Simulation summary

orthorhombic Ti2MoB4 in Pmm2 / DFT (r2SCAN) / ρ: 5.87 g/cm^3 / energy above the convex hull of competing phases: 24 meV atom⁻¹ / cohesive energy of the solid: 6.61 eV atom⁻¹ / density of states at the Fermi level: 0.15 per eV per atom
tetragonal KAlSi in I41md / DFT (r2SCAN) / ρ: 2.03 g/cm^3 / energy above the convex hull of competing phases: 285 meV atom⁻¹ / cohesive energy of the solid: 2.91 eV atom⁻¹ / density of states at the Fermi level: 0.35 per eV per atom